DFT results

According to r²SCAN, Ta2CS in P63/mmc has a magnetic moment of 0.00 μB/atom.

At the r2SCAN+rVV10 level, PbThI6 in P-31c, No. 163 shows a magnetic moment of 0.00 μB/atom.

At the r²SCAN level, CaNiZnSi in Cmcm, No. 63 shows a magnetic moment of 0.00 μB/atom.

According to GGA-PBEsol, Al6Si4Sb in R-3c, No. 167 has a magnetic moment of 0.00 μB/atom.

At the r²SCAN level, Na2Mg4Hg4Cd in Ibam, No. 72 shows a magnetic moment of 0.00 μB/atom.

According to r²SCAN, BaRh3Cd2 in P6/mmm, No. 191 has a magnetic moment of 0.00 μB/atom.

According to HSE, LiLuTi2O6 in R3, No. 146 has a magnetic moment of 0.00 μB/atom.

According to vdW-DF3-opt2, NbMoS4 in P-6m2, No. 187 has a magnetic moment of 0.00 μB/atom.